DFT results

crystal	system	functional	remark	shortest N–Ga bond length [Å]	maximum bond distance r_max(N–Ga) [Å]	d(N–Mo_ads) [Å]
bare GaN(10-10)	surface N atom (bonded to 3 Ga, and to Mo of the adsorbate; 0.1 Å above the adsorbate-free surface's top heavy atom; one of 2 alike) beside the adsorbed product of the step MoO2Cl2 → MoO2Cl* + Cl*, coverage 1.01 per nm²	r²SCAN+rVV10	the product may have lower forms	1.89	2.02	2.31